DFT results

| Compound | Symmetry | Method | E_form [eV atom⁻¹] |
|---|---|---|---|
| CdBe3Te4 | I-42m | HSE06 | -0.5 |
| HgCsBSe₃ | Cmcm, no. 63 | HSEsol | -0.5 |